First-principles data

formula & symmetry & method & result \\
\hline
CeHoH2I4 & P-6m2 & r²SCAN+rVV10 & sizes of spin moments without the 4f moments of Ho (with spin-orbit coupling, Ce) 0.92 μB; net spin moment without the 4f moments of Ho (with spin-orbit coupling) 0.99 μB per formula unit \\
double perovskite Eu2HoTaO6 & - & r²SCAN & sizes of spin moments without the 4f moments of Ho (with spin-orbit coupling, Eu) 6.63 μB \\